Calculated properties

At the HISS level, V_O in a-In-Ti-O (In:Ti = 5:1) (mean over sites) (remark: a learned potential made the glass; leaves out levels buried in the valence band, so may be too shallow; some of its traps are shallow in r2SCAN, and may ionise in a larger cell) shows an occupied KS defect level relative to the CBM, charge state 0 of -1.58 eV.

At the DD-PBE0 level, an O vacancy holding one H in amorphous In-Sn oxide (In:Sn = 9:1) (mean over sites) (remark: a learned potential made the glass; not checked against measurements; leaves out levels buried in the valence band, so may be too shallow; some of its traps are shallow in r2SCAN, and may ionise in a larger cell) shows an occupied KS defect level relative to the CBM, charge state -1 of -1.03 eV.

According to HISS, an O vacancy holding one H in amorphous In-W oxide (In:W = 5:1) (mean over sites) (remark: a learned potential made the glass; not checked against measurements; leaves out levels buried in the valence band, so may be too shallow; some of its traps are shallow in r2SCAN, and may ionise in a larger cell) has an occupied KS defect level relative to the CBM, charge state -1 of -1.65 eV.

According to HSE, an O vacancy holding one H in amorphous In-Sn-Zn oxide (In:Sn:Zn = 1:1:1) (mean over sites) (remark: a learned potential made the glass; not checked against measurements; leaves out levels buried in the valence band, so may be too shallow; some of its traps are shallow in r2SCAN, and may ionise in a larger cell) has an occupied KS defect level relative to the CBM, charge state -1 of -0.62 eV.

According to HSE, V_O in a-In-W-Zn-O (In:W:Zn = 3:1:2) (mean over 5 sites with 2 In + 2 Zn around the O site) (remark: a learned potential made the glass; probably too shallow; leaves out levels buried in the valence band; some of its traps are shallow in r2SCAN, and may ionise in a larger cell) has an occupied KS defect level relative to the CBM, charge state 0 of -1.97 eV.

According to DD-PBE0, an O vacancy in amorphous In-W oxide (In:W = 14:1) (mean over sites) (remark: a learned potential made the glass; leaves out levels buried in the valence band, so may be too shallow; some of its traps are shallow in r2SCAN, and may ionise in a larger cell) has an occupied KS defect level relative to the CBM, charge state 0 of -1.44 eV.